Crystal & Space group & Theory & Result \\
\hline
kesterite Ag₂ZnSnS₄ & - & r2SCAN meta-GGA & mean Bader charge (Ag) 0.44 e; mean Bader charge (Zn) 0.97 e; mean Bader charge (Sn) 1.59 e; mean Bader charge (S) -0.86 e \\
cubic SrIrF₆ & Fm-3m & r2SCAN meta-GGA & mean Bader charge (Sr) 1.77 e; mean Bader charge (Ir) 2.23 e; mean Bader charge (F) -0.67 e \\
CoMnPtO6 & P-31c & r2SCAN+U & mean Bader charge (Co) 1.56 e; mean Bader charge (Mn) 2.03 e; mean Bader charge (Pt) 1.83 e; mean Bader charge (O) -0.91 e \\
triclinic Co₂CrV₃(PO₄)₆ & P1 & r2SCAN+U & mean Bader charge (Co) 1.52 e; mean Bader charge (Cr) 2.02 e; mean Bader charge (V) 2.24 e; mean Bader charge (P) 3.90 e; mean Bader charge (O) -1.47 e \\
cubic TiCoPtZn & F-43m & r2SCAN meta-GGA & mean Bader charge (Ti) 1.52 e; mean Bader charge (Co) -0.19 e; mean Bader charge (Pt) -1.60 e; mean Bader charge (Zn) 0.28 e \\
orthorhombic SrAu₄Si₂ & Cmmm & r2SCAN meta-GGA & mean Bader charge (Sr) 1.44 e; mean Bader charge (Au) -0.60 e; mean Bader charge (Si) 0.47 e \\
monoclinic NiCoMnTe₃ & P2₁/m & r2SCAN+rVV10 & mean Bader charge (Ni) -0.12 e; mean Bader charge (Co) 0.23 e; mean Bader charge (Mn) 0.85 e; mean Bader charge (Te) -0.32 e \\
ScAg3Au12 & P4/mmm & r2SCAN meta-GGA & mean Bader charge (Sc) 1.75 e; mean Bader charge (Ag) 0.29 e; mean Bader charge (Au) -0.22 e \\
orthorhombic Y₃Zn₄Si₄ & Immm & r2SCAN meta-GGA & mean Bader charge (Y) 1.64 e; mean Bader charge (Zn) -0.30 e; mean Bader charge (Si) -0.94 e \\
monoclinic C₁₆H₁₄MnN₈ & P2₁/c & r2SCAN+rVV10 & mean Bader charge (Mn) 1.58 e; mean Bader charge (C) 0.57 e; mean Bader charge (N) -1.44 e; mean Bader charge (H) 0.06 e \\
rhombohedral Sr₃Ni₂O₆ & R-3c & r2SCAN+U & mean Bader charge (Sr) 1.59 e; mean Bader charge (Ni) 1.36 e; mean Bader charge (O) -1.24 e \\
orthorhombic Mg₅In₄Ga₂ & Pbam & r2SCAN meta-GGA & mean Bader charge (Mg) 1.47 e; mean Bader charge (In) -1.03 e; mean Bader charge (Ga) -1.62 e \\
trigonal ZnTiN₂ & P3m1 & r2SCAN meta-GGA & mean Bader charge (Zn) 1.11 e; mean Bader charge (Ti) 2.10 e; mean Bader charge (N) -1.61 e \\
monoclinic Al₂Si₂O₅(OH)₄ & Cc & r2SCAN+rVV10 & mean Bader charge (Al) 2.60 e; mean Bader charge (H) 0.61 e; mean Bader charge (Si) 3.34 e; mean Bader charge (O) -1.59 e \\
monoclinic Zr₃BS₂ & C2/m & r2SCAN meta-GGA & mean Bader charge (Zr) 1.68 e; mean Bader charge (B) -2.15 e; mean Bader charge (S) -1.44 e \\
Fe-cordierite (Fe₂Al₄Si₅O₁₈) & - & r2SCAN+U & mean Bader charge (Fe) 1.53 e; mean Bader charge (Al) 2.59 e; mean Bader charge (Si) 3.35 e; mean Bader charge (O) -1.67 e \\